Simulation summary

## bare (110) face of molybdenum, reaction [C2H5O]* + Ru(tmm)(CO)3 → [C2H5O]Ru(tmm)(CO)2* + CO (Ru(tmm)(CO)3 = tricarbonyl(trimethylenemethane)ruthenium) at a full inhibitor layer of ethanol (bound by EtOH → C2H5O* + ½ H2; 5.9 per nm²), 1.54 nm² supercell, gas pressure 10 Pa
transition-state theory on rev-vdW-DF2//r²SCAN+rVV10 results
remark: not checked against measurements; from a constrained structure, not a true saddle; the final products' energy is unknown; with estimated vibrations
log10 of the net rate per site in s⁻¹ at 150 °C, ignoring competing reactions: -34.4
log10 of the net rate per site in s⁻¹ at 250 °C, ignoring competing reactions: -28.4
log10 of the net rate per site in s⁻¹ at 350 °C, ignoring competing reactions: -24.3